DFT results

Within r²SCAN+rVV10 and PBEsol+U, BaFe<sub>2</sub>Se<sub>3</sub> in Pm is found to have a highest polar longitudinal optical phonon frequency of 302 cm⁻¹.